{"compound": "ordered CdSn0.5Ge0.5P2", "space_group": "I-4, tetragonal", "method": "r2SCANh", "ΔE_f [eV/atom]": -0.2}